Calculated properties

We ran HSE06@PBE on LiAgCl2 [R-3m, no. 166] and found that its theoretical direct gap E_g,dir is 4.591 eV.
We ran GW (G₀W₀@LDA) on antifluorite dipotassium monoxide and found that its theoretical direct gap E_g,dir is 4.062 eV.